Computed values

When a (11-20) film of ordered Ga<sub>0.25</sub>Al<sub>0.75</sub>P<sub>0.75</sub>As<sub>0.25</sub> (with a thickness of about 10 Å, orientation given in the ordered crystal's own axes) is calculated with GGA-PBEsol, the lattice parameter a is 6.736 Å, the lattice parameter b is 12.80 Å, the average nearest-neighbor distance ⟨d<sub>NN</sub>⟩ is 2.348 Å and the geometric thickness (center to center of the outermost atoms) is 8.462 Å.